Within DFT-LDA, a neutral Sn vacancy (site 1 of 5) in Sn5Ge11 [P1] (48-atom cell) is found to have an electronic density of states near the Fermi level (within about 0.4 eV) of 0.174 states/eV per atom.